DFT results

formula	space group	system	functional	remark	net magnetic moment [μB/atom]
OsCuSr<sub>2</sub>O<sub>6</sub> (100)	I4/m, no. 87	8.0 Å thick film	PBEsol	doubtful: the cell isn't fully relaxed	0.01
CaNiO3	I4/mcm	(100) surface, 7.6 Å film	PBEsol	-	0.06
BaRhBiO6	P312	(11-20) surface, 8.1 Å film	LDA	-	0.07
Cu<sub>2</sub>Zn<sub>2</sub>MnZr	Imm2, no. 44	-	HSE06	-	0.51
Pd<sub>2</sub>Pt<sub>3</sub>Fe<sub>4</sub> (001)	C2/m, no. 12	23.0 Å thick film	r2SCAN	-	1.65
NiRhPd<sub>3</sub>	Cm, no. 8	-	r2SCAN	-	0.68
BiPu<sub>2</sub>Sb	P4/mmm, no. 123	-	PBEsol+SOC	-	2.36
Co2AgAl	P-6m2	-	LDA	-	0.62
CoLaSb<sub>2</sub>	P4/nmm, no. 129	-	WC	-	0.24
Ti4NiGe3	I4/mcm	(101) surface, 11.0 Å film	HSE06	-	0.47
PtCoMnV	P-1, no. 2	-	r2SCAN	doubtful	0.70
NaCl-type uranium monobismuthide	-	-	PBEsol	-	1.36